DFT results

[ωB97M-V/C-PCM//B3LYP-D4 with no outer waters] substitution step from [VO(O2)2(H2O)]⁻ to [VO(H2O2)(O2)2]⁻ in water (H2O2 consumed, H2O released), ligand, in any protonation state: peroxide (remark: not checked against measurements, and ωB97M-V/SMD's mean absolute error on binding constants is 8.1 log units): decimal logarithm of the equilibrium constant K at 25 °C = -3.3
[PBEsol on HSE06 geometries] monoclinic hafnium oxide (P21/c), vacancy–lanthanum defect pair (V_O–La_Hf), charge 0, spin 1/2, on the O site with 3 Hf at a mean 2.08 Å, about C1 symmetry, nucleus: Hf with 6 O at 2.06 to 2.17 Å, with the most spin: site spin magnetisation (Voronoi-cell integration) = 0.227 electrons
[r2SCAN-D4//ωB97X-D3(BJ)] gaseous GeCl⁻, triplet, anion of: chlorogermylidyne radical (remark: the singlet is spin-contaminated, so the true gap is probably about twice this): triplet-to-singlet electronic energy change = 0.21 eV
[binary-encounter-Bethe (BEB) theory on Hartree-Fock orbitals with an ωB97M-V threshold] gaseous YCl3, name: yttrium trichloride (remark: not checked against measurements; Hartree-Fock's electronic state may differ from DFT's): peak electron-impact TICS = 13.1 Å², electron energy at which the ionization cross section peaks = 70 eV